[SCAN] WMoN2 [P-6m2], P-6m2 order with 6% unlike pairs (remark: doubtful: it includes the strain energy of another functional's geometry): energy relative to the P-6m2 order with 12% unlike pairs = 2.151 meV/atom
[SCAN] NbMo3N4 [P-6m2], P-6m2 order with 6% unlike pairs (remark: doubtful: it includes the strain energy of another functional's geometry): energy relative to the P-6m2 order with 12% unlike pairs = -0.454 meV/atom